Computed values

When Si–Sr–Ca–O glass (23.1 at.% Si, 9.2 at.% Sr, 6.2 at.% Ca and 61.5 at.% O) is calculated with r2SCAN+rVV10 (remark: a learned potential made the glass; this method failed its lab check; its conductivities tend to be low), the κ_AF(100 K) is 0.394 W m⁻¹ K⁻¹, the κ_AF(150 K) is 0.515 W m⁻¹ K⁻¹, the κ_AF(200 K) is 0.595 W m⁻¹ K⁻¹, the κ_AF(250 K) is 0.651 W m⁻¹ K⁻¹, the κ_AF(400 K) is 0.749 W m⁻¹ K⁻¹ and the κ_AF(500 K) is 0.784 W m⁻¹ K⁻¹. When La–Al–O glass (23.2 at.% La, 16.8 at.% Al and 60 at.% O) is calculated with r2SCAN+rVV10 (remark: a learned potential made the glass; this method failed its lab check; its conductivities tend to be low), the κ_AF(100 K) is 0.386 W m⁻¹ K⁻¹, the κ_AF(150 K) is 0.527 W m⁻¹ K⁻¹, the κ_AF(200 K) is 0.624 W m⁻¹ K⁻¹, the κ_AF(250 K) is 0.691 W m⁻¹ K⁻¹, the κ_AF(400 K) is 0.795 W m⁻¹ K⁻¹ and the κ_AF(500 K) is 0.826 W m⁻¹ K⁻¹. When amorphous As7S69Se24 is calculated with r2SCAN+rVV10 (remark: a learned potential made the glass; this method failed its lab check; its conductivities tend to be low), the κ_AF(600 K) is 0.141 W m⁻¹ K⁻¹. When GeTeSe glass (atomic ratio Ge:Te:Se = 30:38:32) is calculated with r2SCAN+rVV10 (remark: a learned potential made the glass; this method failed its lab check; its conductivities tend to be low), the κ_AF(100 K) is 0.122 W m⁻¹ K⁻¹, the κ_AF(150 K) is 0.128 W m⁻¹ K⁻¹, the κ_AF(200 K) is 0.130 W m⁻¹ K⁻¹, the κ_AF(250 K) is 0.132 W m⁻¹ K⁻¹, the κ_AF(400 K) is 0.133 W m⁻¹ K⁻¹ and the κ_AF(500 K) is 0.133 W m⁻¹ K⁻¹. When Si–Y–Al–O–N glass (28.2 at.% Si, 8.3 at.% Y, 5 at.% Al, 23.4 at.% O and 35.2 at.% N) is calculated with r2SCAN+rVV10 (remark: a learned potential made the glass; this method failed its lab check; its conductivities tend to be low), the κ_AF(600 K) is 1.25 W m⁻¹ K⁻¹. When Si–Zr–O glass (26.7 at.% Si, 6.7 at.% Zr and 66.7 at.% O) is calculated with r2SCAN+rVV10 (remark: a learned potential made the glass; the cells have voids; this method failed its lab check; its conductivities tend to be low), the κ_AF(100 K) is 0.424 W m⁻¹ K⁻¹, the κ_AF(150 K) is 0.563 W m⁻¹ K⁻¹, the κ_AF(200 K) is 0.657 W m⁻¹ K⁻¹, the κ_AF(250 K) is 0.725 W m⁻¹ K⁻¹, the κ_AF(400 K) is 0.849 W m⁻¹ K⁻¹ and the κ_AF(500 K) is 0.896 W m⁻¹ K⁻¹. When Ta–Hf–Ti–O glass (24.3 at.% Ta, 3.2 at.% Hf, 1.8 at.% Ti and 70.7 at.% O) is calculated with r2SCAN+rVV10 (remark: a learned potential made the glass; this method failed its lab check; its conductivities tend to be low), the κ_AF(600 K) is 0.799 W m⁻¹ K⁻¹. When GeAsSe glass (atomic ratio Ge:As:Se = 32.5:10:57.5) is calculated with r2SCAN+rVV10 (remark: a learned potential made the glass; this method failed its lab check; its conductivities tend to be low), the κ_AF(600 K) is 0.167 W m⁻¹ K⁻¹. When amorphous Si64B36 at 2.424 g/cm³ is calculated with r2SCAN+rVV10 (remark: a learned potential made the glass; this method failed its lab check; its conductivities tend to be low), the κ_AF(100 K) is 0.412 W m⁻¹ K⁻¹, the κ_AF(150 K) is 0.563 W m⁻¹ K⁻¹, the κ_AF(200 K) is 0.653 W m⁻¹ K⁻¹, the κ_AF(250 K) is 0.708 W m⁻¹ K⁻¹, the κ_AF(400 K) is 0.783 W m⁻¹ K⁻¹ and the κ_AF(500 K) is 0.803 W m⁻¹ K⁻¹. When Si–Al–Sr–O glass (25.2 at.% Si, 5.4 at.% Al, 5.4 at.% Sr and 64 at.% O) is calculated with r2SCAN+rVV10 (remark: a learned potential made the glass; this method failed its lab check; its conductivities tend to be low), the κ_AF(600 K) is 0.994 W m⁻¹ K⁻¹. We ran r2SCAN+rVV10 on Ge–Ti–O glass (18.7 at.% Ge, 14.7 at.% Ti and 66.7 at.% O) (remark: a learned potential made the glass; this method failed its lab check; its conductivities tend to be low) and found that its κ_AF(100 K) is 0.425 W m⁻¹ K⁻¹, its κ_AF(150 K) is 0.567 W m⁻¹ K⁻¹, its κ_AF(200 K) is 0.662 W m⁻¹ K⁻¹, its κ_AF(250 K) is 0.731 W m⁻¹ K⁻¹, its κ_AF(400 K) is 0.851 W m⁻¹ K⁻¹ and its κ_AF(500 K) is 0.891 W m⁻¹ K⁻¹. We ran r2SCAN+rVV10 on Zr–Al–O glass (23.3 at.% Zr, 12 at.% Al and 64.7 at.% O) (remark: a learned potential made the glass; this method failed its lab check; its conductivities tend to be low) and found that its κ_AF(100 K) is 0.489 W m⁻¹ K⁻¹, its κ_AF(150 K) is 0.718 W m⁻¹ K⁻¹, its κ_AF(200 K) is 0.888 W m⁻¹ K⁻¹, its κ_AF(250 K) is 1.01 W m⁻¹ K⁻¹, its κ_AF(400 K) is 1.21 W m⁻¹ K⁻¹ and its κ_AF(500 K) is 1.27 W m⁻¹ K⁻¹. When GeSbTeSe glass (atomic ratio Ge:Sb:Te:Se = 39:28:13:20) is calculated with r2SCAN+rVV10 (remark: a learned potential made the glass; this method failed its lab check; its conductivities tend to be low), the κ_AF(100 K) is 0.152 W m⁻¹ K⁻¹, the κ_AF(150 K) is 0.160 W m⁻¹ K⁻¹, the κ_AF(200 K) is 0.163 W m⁻¹ K⁻¹, the κ_AF(250 K) is 0.164 W m⁻¹ K⁻¹, the κ_AF(400 K) is 0.166 W m⁻¹ K⁻¹ and the κ_AF(500 K) is 0.167 W m⁻¹ K⁻¹. We ran r2SCAN+rVV10 on Hf–Si–Sr–O glass (18.3 at.% Hf, 11.3 at.% Si, 5.6 at.% Sr and 64.8 at.% O) (remark: a learned potential made the glass; this method failed its lab check; its conductivities tend to be low) and found that its κ_AF(600 K) is 0.675 W m⁻¹ K⁻¹. We ran r2SCAN+rVV10 on Nb–Ti–O glass (15.4 at.% Nb, 15.4 at.% Ti and 69.2 at.% O) (remark: a learned potential made the glass; this method failed its lab check; its conductivities tend to be low) and found that its κ_AF(600 K) is 1.14 W m⁻¹ K⁻¹. When an amorphous solid of 11.0% Si, 89.0% Te by atoms is calculated with r2SCAN+rVV10 (remark: a learned potential made the glass; this method failed its lab check; its conductivities tend to be low), the κ_AF(100 K) is 0.122 W m⁻¹ K⁻¹, the κ_AF(150 K) is 0.125 W m⁻¹ K⁻¹, the κ_AF(200 K) is 0.127 W m⁻¹ K⁻¹, the κ_AF(250 K) is 0.128 W m⁻¹ K⁻¹, the κ_AF(400 K) is 0.128 W m⁻¹ K⁻¹ and the κ_AF(500 K) is 0.129 W m⁻¹ K⁻¹.